gas-phase dissociative electron attachment e⁻ + AlMe2(OCH2CF3) → AlMe(OCH2CF3)⁻ + CH3 | B2GP-PLYP-D3(BJ)//ωB97X-D3(BJ) (remark: not checked against measurements) | thermochemical threshold energy at 0 K: 2.10 eV
amorphous SiO2 with 4.1 OH per nm², reaction O-[C3H9Si]* + HfCpCl3 → O-Hf(C5H5)Cl2* + [C3H9Si]Cl (HfCpCl3 = trichloro(cyclopentadienyl)hafnium) at a full inhibitor layer of (dimethylamino)trimethylsilane (bound by SiMe3(NMe2) + H* → SiC3H9* + C2H7N; 2.8 per nm²), 1.45 nm² cell, gas at 10 Pa | transition-state theory on HSE06-D3(BJ)//r²SCAN+rVV10 (remark: not checked against measurements; one patch of a glass that a learned potential made; the slab has a lower form; with estimated vibrations) | log10 of the net rate per site in s⁻¹, ignoring competing reactions (150 °C): -19.2 | log10 of the net rate per site in s⁻¹, ignoring competing reactions (250 °C): -16.0 | log10 of the net rate per site in s⁻¹, ignoring competing reactions (350 °C): -13.9